DFT results

LAK on r2SCAN geometries gives a Zn atom (bonded to 4 O; 2.35 Å from the defect) at interstitial H (charge -1; as a hydroxyl; nearest metals Zn at 2.3 Å, Zn at 2.5 Å, Ga at 2.6 Å, Ga at 2.6 Å and Zn at 2.7 Å) in amorphous In-Ga-Zn-O (In:Ga:Zn = 1:3:6) (remark: such values missed their lab check; a learned potential made the glass; it may ionize in a larger cell; metals trap two of the electrons, and in HSE06 such forms are almost never as stable as charge +1) a C_Q (e²qQ/h) of ⁶⁷Zn of 27.2 MHz. HSE06 hybrid DFT predicts that Cu on Si's site near the interface of pseudomorphic Si0.75Ge0.25 on Si(001) (2.0 Å inside the Si$_{0.75}$Ge$_{0.25}$ layer from interface no. 1, 4-fold Si coordination) (remark: one site in one model; one charge is only metastable) has an ε$_{vert}$(-3→-2) − E$_{VBM}$(Si$_{0.75}$Ge$_{0.25}$) of 0.95 eV, an E$_{relax}$ after vertical transition (-3 → -2) of 0.13 eV and a ΔQ (-2/-3) of 1.7 amu^½ Å. RPBE//rev-vdW-DF2 gives the reaction Al(N(CH3)2)3* → Al(N(CH3)2)2* + N(CH3)2* on Al/Ni-terminated NiAl(110) precovered with 1.2 iPr-dad per nm² (1.64 nm² cell, iPr-dad: 1,4-diisopropyl-1,4-diazabutadiene) (remark: the reactant is unbound in this method, so this means little) an E$_a$ from the adsorbed reactant of 0.97 eV. HSE06 ΔSCF predicts that a Ga atom (bonded to 1 O at 1.87 Å and 3 N at 1.92 to 2.07 Å; 2.7 Å from the defect's centre; 1.6 Å into the GaN from the interface) at an N vacancy with added 2 H (charge +1; 0.3 Å into the amorphous SiO2 from the interface) in a stack of SiO$_2$ layer on the (1$\bar{1}$00) surface of GaN (remark: atoms' shifts narrowly missed their lab check; one small model of the interface; atoms move off their sites; a lower structure may be missing) has a Ga 2p core-level shift (CLS) referenced to the same atom in the defect-free cell of 0.21 eV. r2SCAN meta-GGA predicts that an O atom (bonded to 2 In and 1 Ga at 1.80 to 2.22 Å) in amorphous In-Ga oxide (In:Ga = 1:2) (defect-free, quenched sample 7) (remark: such values missed their lab check; a learned potential made the glass) has a ¹⁷O NMR quadrupolar coupling parameter C_Q of 4.32 MHz and an EFG tensor asymmetry of 0.33. HSE06 hybrid DFT gives a tellurium dopant on an oxygen site (TeO) in quartz (silica) (P3$_2$21, No. 154) (charge +1, spin 1/2, about C1 symmetry, nucleus: Si with 3 O at 1.59 to 1.60 Å and 1 Te at 2.47 Å, 2.47 Å from the atom with the most spin, mean of 2 alike) (remark: the isotropic part lacks core polarization) a weakest principal silicon-29 hyperfine coupling of 25.3 MHz, a median-magnitude eigenvalue of A(²⁹Si) of 25.6 MHz and a largest-magnitude principal value of the ²⁹Si hyperfine tensor of 29.1 MHz. HSE06 on r2SCAN geometries gives an O atom (bonded to 3 Ga; 3.21 Å from the defect) at interstitial H (charge -1; as a hydroxyl; nearest metals Ga at 2.3 Å, Ga at 2.5 Å, Ga at 2.7 Å, Ga at 2.8 Å and Ga at 3.0 Å) in am-Ga$_2$O$_3$ (remark: such values missed their lab check; a learned potential made the glass; metals trap two of the electrons; includes a lasting rearrangement of the glass) a ¹⁷O NMR quadrupolar coupling parameter C_Q of 3.85 MHz. RPBE//r2SCAN+rVV10 predicts that the reaction Al* + 3 F* + 2 SiCl4(g) → Al vacancy + AlFCl2(g) + 2 SiFCl3(g) at a top Al atom (originally bonded to 6 F) on sixfold-coordinated site on the α-AlF$_3$ (01$\bar{1}$2) surface (1.92 nm² supercell) (remark: r2SCAN+rVV10 missed its lab check on which materials etch) has a ΔE$_{overall}$ per atom removed of 2.80 eV. r2SCAN on r2SCAN+rVV10 geometries gives an O atom (bonded to O and 2 Zr of the surface) of adsorbed atomic O on bare m-ZrO$_2$($\bar{1}$11) surface (adsorption density 0.75 nm⁻²) (remark: less sure, as electrons probably drifted into a level that the hole pulls down) a Bader charge of O with the core hole (hole charge included) of -0.36 e and a Bader electrons gained by the adsorbate upon core-hole creation (overestimates the charge transfer) of 0.73. B3LYP-D4/C-PCM gives the first intermediate in the aqueous cleavage of the Ge-Si bond of Ge(OH)3-SiH3 (a cluster model of SiGe) by NH2O⁻ (3 further explicit waters, etchant at 1 mol/L, associative path; at this point: adduct) an interatomic distance r(Ge-Si) for the bond to the departing group of 2.392 angstrom. HSE06 hybrid DFT predicts that interstitial Au in wurtzite GaN (P63mc) (charge +2, spin 1/2, about Cs symmetry, nucleus: Ga with 4 N at 1.95 to 1.98 Å, 2.75 Å from the atom with the most spin) (remark: the sign means little, as η is near 1) has a C$_Q$(⁶⁹Ga) of 8.93 MHz and an asymmetry parameter of the electric-field-gradient (EFG) tensor of 0.98. r2SCAN meta-GGA gives the gold–lithium complex (Au$_{\mathrm{Si}}$–Li$_{\mathrm{i}}$) in silicon-I (charge -2, C3v symmetry, atom: the defect's Li, with 1 Au and 9 Si as neighbours) an on-site force constant along the stiffest axis (all other atoms fixed) of 5.81 eV/Å², an intermediate principal value of the onsite force-constant tensor Φ$_{ii}$ (all other atoms clamped) of 3.76 eV/Å² and a lowest eigenvalue of the single-atom Hessian (all other atoms frozen) of 3.71 eV/Å².